First-principles data

crystal  space group  case  theory  remark  result
Ge(110) surface with each topmost Ge atom bonded to one H atom  -  etch step F2(g) → F (on the site's neighbour Ge) + F (on the site's own Ge), with the surface's Ge-Ge (the named bond) parted (the first reaction of F2 near the Ge-Ge chain bond of (*Ge)(*GeH)2GeF), in-plane cell area of 1.36 nm²  r2SCAN+rVV10  -  ZPE correction to the reaction energy (separated reactants → product) 0.07 eV
the aqueous cleavage of the Si-C bond of SiF3-CH2NH2 (a cluster model of a low-k film, as made or after a plasma) by HF  -  3 further explicit waters, etchant at 1 mol/L, associative path  ωB97M-V/SMD//B3LYP-D4  this method missed its lab check  relative Gibbs energy of the pre-reactive complex (25 °C, separated reactants as zero) -1.4 kJ mol⁻¹; Gibbs free energy of the first transition state (Si-O bond formation and H transfer) relative to the separated reactants at 25 °C 19.2 kJ mol⁻¹; Gibbs free energy of the first intermediate (adduct) relative to the separated reactants at 25 °C -50.1 kJ mol⁻¹; Gibbs free energy change from the free reactants to the second transition state (formation of the Si–F bond and 3 hydrogen transfers) at 25 °C -11.3 kJ mol⁻¹; Gibbs energy ΔG of the 2nd intermediate (addition complex) relative to the infinitely separated reactants at 25 °C -59.0 kJ mol⁻¹; Gibbs free energy of TS3 relative to separated reactants, Si-C cleavage with H transfer, at 25 °C 46.8 kJ mol⁻¹
amorphous InGaZnO_x (In/Ga/Zn molar ratio 1/2/1)  -  O atom (bonded to 3 Ga; 3.58 Å from the defect) at an O vacancy (charge +2; the missing O was bonded to 1 In, 1 Ga and 1 Zn; nearest metals Zn at 2.5 Å, In at 2.8 Å, Ga at 2.9 Å, Ga at 3.2 Å and Zn at 3.3 Å)  HSE06 on r2SCAN geometries  such values missed their lab check; a learned potential made the glass  ¹⁷O quadrupolar coupling constant C_Q 5.27 MHz
aluminum nitride  P6_3mc  ordered Te-for-N substitution (1 per 8 N sites), wurtzite phase, neutral Al8N7Te cell with P3m1 symmetry, under uniaxial tensile stress in the [0001] direction  r2SCAN  -  transverse strain along [2-1-10] at 1% tensile strain -0.2 %; transverse strain along [2-1-10] at 2.5% tensile strain -0.4 %; transverse strain along [2-1-10] at 5% tensile strain -0.8 %; transverse strain along [2-1-10] at 6.2% tensile strain -0.9 %; transverse strain along [2-1-10] at 7.5% tensile strain -1.1 %; transverse strain along [2-1-10] at 8.8% tensile strain -1.2 %
gaseous Cu(hfac)2  -  name: bis(hexafluoroacetylacetonato)copper  G0W0@ωB97X-D3(BJ)//ωB97X-D3(BJ)  not checked against measurements  binding energy of occupied level 7 counted down from the HOMO, degenerate levels counted once 12.3 eV; binding energy of occupied level 8 counted down from the HOMO, degenerate levels counted once 12.6 eV; binding energy of occupied level 9 counted down from the HOMO, degenerate levels counted once 12.6 eV; binding energy of occupied level 10 counted down from the HOMO, degenerate levels counted once 12.9 eV; binding energy of occupied level 11 counted down from the HOMO, degenerate levels counted once 13.2 eV; binding energy of occupied level 12 counted down from the HOMO, degenerate levels counted once 13.5 eV
monoclinic hafnium oxide  P2_1/c  Rh interstitial defect, lowest-energy configuration for each charge state  DD-r2SCAN  not checked against measurements  (-/+) charge transition level above the VBM 4.78 eV; pressure coefficient of the (+1/-1) charge transition level with respect to the valence band edge -1 meV/GPa; pressure coefficient of EC − ε(+1/-1) 8 meV/GPa
vanadium aluminum carbide  P6_3/mmc  O at a vacancy trap on the V sublattice, O adjacent to 3 Al and 1 V, including the cost of creating the V vacancy, relative to gas-phase O2 and pure vanadium  r2SCAN+rVV10 on rescaled r2SCAN geometries  not checked against measurements  solution energy without ZPE correction 0.04 eV; energy of dissolution (r2SCAN ZPVE included) 0.08 eV
m-zirconia  -  La replacing Zr paired with an O vacancy, charge +2, spin 1/2, on the O site with 3 Zr at a mean 2.09 Å, about C1 symmetry, nucleus: O with 3 Zr at 2.15 to 2.62 Å and 1 O at 2.43 Å, with the most spin  HSE06  -  local p-channel spin population (PAW-sphere projection) 0.629 electrons
ordered Hf0.5Zr0.5O2  Pc  Cr replacing Hf, μ_tot(q = +1) = 1 μB, μ_tot(q = 0) = 2 μB  HSE06  from an extrapolated curve; such barriers missed their lab check, and real ones can be far lower  height of the crossing point above the initial-state minimum in the configuration coordinate diagram, electron capture at q = +1 2.24 eV
NiF2(110) slab  -  reaction Ni* + 2 F* + HI(g) → Ni vacancy + NiFI(g) + HF(g) at a top Ni atom (originally bonded to 5 F), cell area 1.20 nm²  ωB97M-V//r2SCAN+rVV10  r2SCAN+rVV10 missed its lab check on which materials etch  net reaction energy per atom removed 4.92 eV
tungsten carbide  P-6m2  one N atom captured by the C monovacancy, N coordinated by 6 W and 2 C  r2SCAN  -  smallest ħω of the three localized N modes in a rigid host lattice 66 meV; energy quantum of the second-highest of the three localised nitrogen vibrations with the host held fixed 69 meV; vibrational quantum hν of N in a rigid host (stiffest of three modes) 69 meV
indium gallium zinc oxide  R3m  Al interstitial defect, ordered host, defect in charge state +3  r2SCAN  -  d(Al–O) to the closest O atom 1.77 angstrom; Al–O stretching force constant for the nearest O atom 14.0 eV/Å²; 2nd to 3rd shortest Al–O interatomic distance 1.84 angstrom; Al–O stretching force constant for the 2nd to 3rd nearest O atoms 8.4 eV/Å²; separation between aluminum and its 4th closest neighboring oxygen atom 1.90 angstrom; spring constant along the line from aluminum to the 4th closest oxygen atom 4.0 eV/Å²